DFT results

In₂GeSiO₇ (space group #8) (+3.6% biaxial strain in the (001) plane) was studied in DFT-PBE, where its unit cell dimension a equals 6.963 Å, its unit-cell parameter b equals 9.182 Å, its unit-cell edge length c equals 4.740 Å, its volumetric mass density equals 5.004 g/cm3, its mean NN distance equals 1.784 Å and its shortest Ge–neighbor distance in the first coordination shell equals 1.752 Å.